PET-OMAD-S (machine-learned potential) gives a neutral missing Se atom (site 4 of 5) in Pt$_{3}$TeSe$_{5}$ in No. 8 (27-atom cell, from the pure elements) (remark: doubtful: it includes the strain energy of another functional's geometry) a defect formation energy of 2.32 eV. r²SCAN gives a neutral O vacancy in RbLuO2 in R-3m (28-atom cell, from the pure elements) a defect formation energy of 7.11 eV. GGA-PBE gives Pd4Se3S5 in R3 a D(E) averaged from about 0.4 eV below to about 0.4 eV above E$_{F}$ of 0.560 states/eV per atom. GGA-PBE predicts that a Ni-for-Fe substitution in ReFeAs in No. 189 (16.7% Ni) (remark: doubtful) has a D(E) averaged from about 0.4 eV below to about 0.4 eV above E$_{F}$ of 0.750 states/eV per atom, a spin polarisation near the Fermi level of 3.08 %, a total magnetization of the cell of 1.404 Bohr magnetons and a highest spin moment of any atom of 0.945 Bohr magnetons.